{"formula": "Ca-Ni-Cu compound CaNi2Cu3", "sg": "P6/mmm, hexagonal", "xc": "r²SCAN", "3d-projected local density of states at the Fermi level per eV per calcium atom": 0.19, "3d-projected local density of states at the Fermi level per eV per nickel atom": 0.64, "3d-projected local density of states at the Fermi level per eV per copper atom": 0.11}
{"formula": "La4InSnN", "sg": "Cmcm", "xc": "r²SCAN", "5d-projected local density of states at the Fermi level per eV per lanthanum atom": 0.53, "4f-projected local density of states at the Fermi level per eV per lanthanum atom": 0.064, "5s-projected local density of states at the Fermi level per eV per indium atom": 0.018, "5p-projected local density of states at the Fermi level per eV per indium atom": 0.60, "5s-projected local density of states at the Fermi level per eV per tin atom": 0.008, "5p-projected local density of states at the Fermi level per eV per tin atom": 0.098}
{"formula": "scandium gallium oxide (Sc4GaO)", "sg": "Cmcm, orthorhombic", "xc": "r²SCAN", "3d-projected local density of states at the Fermi level per eV per scandium atom": 0.85, "4s-projected local density of states at the Fermi level per eV per gallium atom": 0.011, "4p-projected local density of states at the Fermi level per eV per gallium atom": 0.083, "2p-projected local density of states at the Fermi level per eV per oxygen atom": 0.049}
{"formula": "Sr-Ag-Ga compound SrAgGa6", "sg": "P4/mmm, tetragonal", "xc": "r²SCAN", "4d-projected local density of states at the Fermi level per eV per strontium atom": 0.29, "4d-projected local density of states at the Fermi level per eV per silver atom": 0.037, "4s-projected local density of states at the Fermi level per eV per gallium atom": 0.055, "4p-projected local density of states at the Fermi level per eV per gallium atom": 0.22}
{"formula": "Mg-Cu-In compound MgCu9In2", "sg": "R-3m, rhombohedral", "xc": "r²SCAN", "3d-projected local density of states at the Fermi level per eV per copper atom": 0.11, "5s-projected local density of states at the Fermi level per eV per indium atom": 0.12, "5p-projected local density of states at the Fermi level per eV per indium atom": 0.54}
{"formula": "Ba-Sr-Ag-Sn compound BaSrAgSn", "sg": "F-43m, cubic", "xc": "r²SCAN", "5d-projected local density of states at the Fermi level per eV per barium atom": 0.50, "4d-projected local density of states at the Fermi level per eV per strontium atom": 0.51, "4d-projected local density of states at the Fermi level per eV per silver atom": 0.046, "5s-projected local density of states at the Fermi level per eV per tin atom": 0.017, "5p-projected local density of states at the Fermi level per eV per tin atom": 1.35}
{"formula": "AuCuRhMg3Y3", "sg": "P-6, hexagonal", "xc": "r²SCAN", "4d-projected local density of states at the Fermi level per eV per yttrium atom": 1.35, "4d-projected local density of states at the Fermi level per eV per rhodium atom": 0.34, "3d-projected local density of states at the Fermi level per eV per copper atom": 0.095, "5d-projected local density of states at the Fermi level per eV per gold atom": 0.069}
{"formula": "chromium palladium carbide (Cr2Pd2C)", "sg": "R-3m, rhombohedral", "xc": "r²SCAN", "3d-projected local density of states at the Fermi level per eV per chromium atom": 1.07, "4d-projected local density of states at the Fermi level per eV per palladium atom": 0.51, "2p-projected local density of states at the Fermi level per eV per carbon atom": 0.098}
{"formula": "strontium lanthanum palladium arsenide (SrLa2Pd4As4)", "sg": "Pmmm, orthorhombic", "xc": "r²SCAN", "4d-projected local density of states at the Fermi level per eV per strontium atom": 0.26, "5d-projected local density of states at the Fermi level per eV per lanthanum atom": 0.48, "4f-projected local density of states at the Fermi level per eV per lanthanum atom": 0.053, "4d-projected local density of states at the Fermi level per eV per palladium atom": 0.11, "4s-projected local density of states at the Fermi level per eV per arsenic atom": 0.014, "4p-projected local density of states at the Fermi level per eV per arsenic atom": 0.14}
{"formula": "Ti3HfC2As2", "sg": "P3m1, trigonal", "xc": "r²SCAN", "5d-projected local density of states at the Fermi level per eV per hafnium atom": 0.68, "3d-projected local density of states at the Fermi level per eV per titanium atom": 1.09, "2p-projected local density of states at the Fermi level per eV per carbon atom": 0.14, "4s-projected local density of states at the Fermi level per eV per arsenic atom": 0.012, "4p-projected local density of states at the Fermi level per eV per arsenic atom": 0.50}
{"formula": "Ti-Mn-Rh compound Ti5Mn4Rh", "sg": "P4/mmm, tetragonal", "xc": "r²SCAN", "3d-projected local density of states at the Fermi level per eV per titanium atom": 0.44, "3d-projected local density of states at the Fermi level per eV per manganese atom": 0.83, "4d-projected local density of states at the Fermi level per eV per rhodium atom": 0.15}
{"formula": "Ti-Ta-Nb-W compound Ti4Ta2Nb2W", "sg": "P-1, triclinic", "xc": "r²SCAN", "3d-projected local density of states at the Fermi level per eV per titanium atom": 1.37, "5d-projected local density of states at the Fermi level per eV per tantalum atom": 0.94, "4d-projected local density of states at the Fermi level per eV per niobium atom": 1.21, "5d-projected local density of states at the Fermi level per eV per tungsten atom": 0.52}